{"formula": "Σ51 (551)[1-10] symmetric tilt grain boundary in bcc Mo", "xc": "r²SCAN", "nearest-neighbour Mo–Mo spacing (minimum) [Å]": 2.39}